{"formula": "Li₅Ce₅Si₄N₁₂", "sg": "P4̄b2", "xc": "r²SCAN", "average electron effective mass [m_e]": 5.10}
{"formula": "KAcZnS₃", "sg": "P2₁/m", "xc": "r²SCAN+rVV10", "average electron effective mass [m_e]": 0.51}